Calculations on a sheet of InS (indium(II) sulfide) (on the lattice of InSe) with HSEsol yield an ionisation energy of 6.74 eV.
With LDA, we obtain for rock-salt VN [Fm-3m] (remark: without LO-TO splitting) a highest-frequency Γ mode without LO–TO splitting of 421 1/cm.
Calculations on Sr2ScNbO6 [P4/mmm] with r²SCAN yield a mean atomic volume of 13.4 Å^3/atom.
With GGA-PBE, we obtain for RuRhAl2 [P4/mmm] (+2% uniaxial strain along [110]) a cell length a of 3.025 Å, a lattice parameter c of 5.971 Å, a ρ_calc of 7.843 g cm⁻³, a mean nearest-neighbour distance of 2.576 Å, a distance from rhodium to the closest atom in its first coordination shell of 2.609 Å and a maximum first-shell bond length around rhodium of 2.651 Å.
With PET-OMat-S (machine-learned potential), we obtain for InGaN2 [P3m1] (on the lattice of InAlN2) a B_0 of 169 GPa.
Calculations on TaNb3As2P2 [Cm] (+1.5% biaxial strain in the (010) plane) with PET-OMat-S (machine-learned potential) yield a mean atomic volume of 17.2 Å^3/atom.
Calculations on ordered W0.5Mo0.5B2 [No. 164] (P-3m1 order with 0% unlike pairs) with MACE-MPA-0 (machine-learned potential) yield a Hill-averaged shear modulus G_H of 190.4 GPa, a Young's modulus (Voigt–Reuss–Hill average) of 479.3 GPa, an elastic stiffness constant C11 of 607.0 GPa, an elastic stiffness constant C12 of 164.8 GPa, an elastic stiffness constant C13 of 209.9 GPa and an elastic stiffness constant C33 of 597.5 GPa.
Calculations on CGeSi6 [No. 156] with GGA-PBE yield a formation enthalpy of 0.26 eV atom⁻¹.